Simulation summary

Calculations on Ag₂F₄Mg in #139 (gap: HSE06, wavelength: 589, thickness: 500) with PBE with spin-orbit coupling, by independent particles and with the shift to HSE06's gap yield an electronic permittivity by independent particles with spin-orbit coupling of 2.79.
With PBE with spin-orbit coupling, by independent particles and with the shift to HSE06's gap, we obtain for KZnSb in P-6m2 (gap: HSE06, wavelength: 589, thickness: 500) an electronic permittivity by independent particles with spin-orbit coupling of 9.56.